Calculated properties

compound  space group  system  functional  remark  magnetization M [Bohr magnetons per atom]
CuNiRh$_{4}$  P3m1  -2.4% uniaxial strain along [0001]  WC  -  0.23
Cl$_{4}$MoOTl  C2  +3% uniaxial strain along [001]  rev-vdW-DF2  -  0.14
Cl$_{2}$CoF$_{2}$Na$_{2}$  C2/m  spins 90° spiral  GGA-PBEsol  -  0.00
FeKO$_{3}$  Pm$\bar{3}$m  on the lattice of KOsO3  LDA (VWN)  -  0.84
CuNi$_{6}$Rh  P4/mmm  -  r²SCAN  -  0.63
CsErO$_{2}$  R$\bar{3}$m  -  HSE06  -  0.75
MoSe$_{4}$Te$_{2}$V$_{2}$  P$\bar{6}$m2  -  rev-vdW-DF2  -  0.19
strontium iron tungstate  Fm$\bar{3}$m  spins ferromagnetic  GGA-PBEsol  doubtful  0.15
CoF$_{6}$K$_{2}$  Fm$\bar{3}$m  -  GGA-PBEsol  -  0.11
F$_{5}$MnRb$_{2}$  P4/mmm  -  GGA-PBEsol  -  0.50
Ni7Ag  Fmm2  -  r²SCAN  -  0.58
Ni6AgCu  C2/m  -  GGA-PBEsol  -  0.38
GdPd2Si2  I4/mmm  -1.5% uniaxial strain along [001]  r²SCAN  -  1.43
Co$_{5}$FeGa$_{2}$  I4/mmm  -  r²SCAN  -  1.37
CNaO5Pu  P63/mmc  -  r²SCAN  -  0.38
CrRh$_{2}$Zr  Pmmm  -  r²SCAN  -  0.00